DFT results

monoclinic C6H14O9 (No. 15) | r2SCAN + spin-orbit coupling | magnitude of the valence-band spin splitting: 0.00 meV | linear-in-k valence-band spin-splitting parameter: 0.00 eV Å | SOC-induced conduction-band spin splitting: 0.00 meV | k-linear conduction-band spin-splitting coefficient: 0.00 eV Å
K4SrCl6 (R-3c) | r2SCAN + spin-orbit coupling | magnitude of the valence-band spin splitting: 0.00 meV | linear-in-k valence-band spin-splitting parameter: 0.00 eV Å | SOC-induced conduction-band spin splitting: 0.00 meV | k-linear conduction-band spin-splitting coefficient: 0.00 eV Å
BaGeOF4 (Pbcm) | r2SCAN + spin-orbit coupling | magnitude of the valence-band spin splitting: 0.00 meV | linear-in-k valence-band spin-splitting parameter: 0.00 eV Å | SOC-induced conduction-band spin splitting: 0.00 meV | k-linear conduction-band spin-splitting coefficient: 0.00 eV Å
orthorhombic CeBr3Cl (No. 74) | r2SCAN + spin-orbit coupling | magnitude of the valence-band spin splitting: 0.00 meV | linear-in-k valence-band spin-splitting parameter: 0.00 eV Å | SOC-induced conduction-band spin splitting: 0.00 meV | k-linear conduction-band spin-splitting coefficient: 0.00 eV Å
triclinic C10H10Br4I2N2O2U (No. 2) | r2SCAN + spin-orbit coupling | magnitude of the valence-band spin splitting: 0.00 meV | linear-in-k valence-band spin-splitting parameter: 0.00 eV Å | SOC-induced conduction-band spin splitting: 0.00 meV | k-linear conduction-band spin-splitting coefficient: 0.00 eV Å
triclinic NbTeO5 (No. 1) | r2SCAN + spin-orbit coupling | magnitude of the valence-band spin splitting: 8 meV | SOC-induced conduction-band spin splitting: 76 meV
C16H17NO3S2 (P-1) | r2SCAN + spin-orbit coupling | magnitude of the valence-band spin splitting: 0.00 meV | linear-in-k valence-band spin-splitting parameter: 0.00 eV Å | SOC-induced conduction-band spin splitting: 0.00 meV | k-linear conduction-band spin-splitting coefficient: 0.00 eV Å
Cs2PbSn2S4 (C2/m) | r2SCAN + spin-orbit coupling | magnitude of the valence-band spin splitting: 0.00 meV | linear-in-k valence-band spin-splitting parameter: 0.00 eV Å | SOC-induced conduction-band spin splitting: 0.00 meV | k-linear conduction-band spin-splitting coefficient: 0.00 eV Å
orthorhombic BaMg2As2 (barium magnesium arsenide) (No. 70) | r2SCAN + spin-orbit coupling | magnitude of the valence-band spin splitting: 0.00 meV | linear-in-k valence-band spin-splitting parameter: 0.00 eV Å | SOC-induced conduction-band spin splitting: 0.00 meV | k-linear conduction-band spin-splitting coefficient: 0.00 eV Å
triclinic C15H11ClO2 (No. 2) | r2SCAN + spin-orbit coupling | magnitude of the valence-band spin splitting: 0.00 meV | linear-in-k valence-band spin-splitting parameter: 0.00 eV Å | SOC-induced conduction-band spin splitting: 0.00 meV | k-linear conduction-band spin-splitting coefficient: 0.00 eV Å
orthorhombic BaMgF4 (barium magnesium fluoride) (No. 63) | r2SCAN + spin-orbit coupling | magnitude of the valence-band spin splitting: 0.00 meV | linear-in-k valence-band spin-splitting parameter: 0.00 eV Å | SOC-induced conduction-band spin splitting: 0.00 meV | k-linear conduction-band spin-splitting coefficient: 0.00 eV Å
monoclinic B4O5F2 (No. 12) | r2SCAN + spin-orbit coupling | magnitude of the valence-band spin splitting: 0.00 meV | linear-in-k valence-band spin-splitting parameter: 0.00 eV Å | SOC-induced conduction-band spin splitting: 0.00 meV | k-linear conduction-band spin-splitting coefficient: 0.00 eV Å
monoclinic BaAgScS3 (barium silver scandium sulfide) (No. 11) | r2SCAN + spin-orbit coupling | magnitude of the valence-band spin splitting: 0.00 meV | linear-in-k valence-band spin-splitting parameter: 0.00 eV Å | SOC-induced conduction-band spin splitting: 0.00 meV | k-linear conduction-band spin-splitting coefficient: 0.00 eV Å
rhombohedral In2AgS3Cl (No. 166) | r2SCAN + spin-orbit coupling | magnitude of the valence-band spin splitting: 0.00 meV | linear-in-k valence-band spin-splitting parameter: 0.00 eV Å | SOC-induced conduction-band spin splitting: 0.00 meV | k-linear conduction-band spin-splitting coefficient: 0.00 eV Å
YBi3O6 (R-3) | r2SCAN + spin-orbit coupling | magnitude of the valence-band spin splitting: 0.00 meV | linear-in-k valence-band spin-splitting parameter: 0.00 eV Å | SOC-induced conduction-band spin splitting: 0.00 meV | k-linear conduction-band spin-splitting coefficient: 0.00 eV Å
rhombohedral Sr3Sc2Se6O18 (No. 167) | r2SCAN + spin-orbit coupling | magnitude of the valence-band spin splitting: 0.00 meV | linear-in-k valence-band spin-splitting parameter: 0.00 eV Å | SOC-induced conduction-band spin splitting: 0.00 meV | k-linear conduction-band spin-splitting coefficient: 0.00 eV Å
orthorhombic Zn3WN4 (zinc tungsten nitride) (No. 31) | r2SCAN + spin-orbit coupling | magnitude of the valence-band spin splitting: 1 meV | SOC-induced conduction-band spin splitting: 0.00 meV | k-linear conduction-band spin-splitting coefficient: 0.06 eV Å
hexagonal LiTlCrO4 (lithium thallium chromium oxide) (No. 173) | r2SCAN + spin-orbit coupling | magnitude of the valence-band spin splitting: 0.00 meV | SOC-induced conduction-band spin splitting: 0.00 meV | k-linear conduction-band spin-splitting coefficient: 0.06 eV Å
monoclinic intermetallic Rb4Pb9 (No. 11) | r2SCAN + spin-orbit coupling | magnitude of the valence-band spin splitting: 0.00 meV | linear-in-k valence-band spin-splitting parameter: 0.00 eV Å | SOC-induced conduction-band spin splitting: 0.00 meV | k-linear conduction-band spin-splitting coefficient: 0.00 eV Å
rhombohedral RbK2Mg3H9 (rubidium potassium magnesium hydride) (No. 166) | r2SCAN + spin-orbit coupling | magnitude of the valence-band spin splitting: 0.00 meV | linear-in-k valence-band spin-splitting parameter: 0.00 eV Å | SOC-induced conduction-band spin splitting: 0.00 meV | k-linear conduction-band spin-splitting coefficient: 0.00 eV Å
orthorhombic La2Bi2Ti3O12 (lanthanum bismuth titanium oxide) (No. 42) | r2SCAN + spin-orbit coupling | magnitude of the valence-band spin splitting: 6 meV | linear-in-k valence-band spin-splitting parameter: 0.06 eV Å | SOC-induced conduction-band spin splitting: 0.00 meV
Cs3Pb2Br3Cl4 (Immm) | r2SCAN + spin-orbit coupling | magnitude of the valence-band spin splitting: 0.00 meV | linear-in-k valence-band spin-splitting parameter: 0.00 eV Å | SOC-induced conduction-band spin splitting: 0.00 meV | k-linear conduction-band spin-splitting coefficient: 0.00 eV Å
tetragonal TlIn4Cl5 (thallium indium chloride) (No. 87) | r2SCAN + spin-orbit coupling | magnitude of the valence-band spin splitting: 0.00 meV | linear-in-k valence-band spin-splitting parameter: 0.00 eV Å | SOC-induced conduction-band spin splitting: 0.00 meV | k-linear conduction-band spin-splitting coefficient: 0.00 eV Å
YCuSe2 (P1) | r2SCAN + spin-orbit coupling | magnitude of the valence-band spin splitting: 8 meV | linear-in-k valence-band spin-splitting parameter: 0.18 eV Å | SOC-induced conduction-band spin splitting: 0.00 meV | k-linear conduction-band spin-splitting coefficient: 0.09 eV Å